Simulation summary

Compound	Symmetry	Case	Functional	Calculated E<sub>g</sub> [eV]
Cd<sub>4</sub>Te<sub>3</sub>S	Cm, monoclinic	-	AM05	0.37
Al<sub>2</sub>PAs	R3m, rhombohedral	under biaxial strain of -0.5% in the (0001) plane	HSE06@PBE	2.01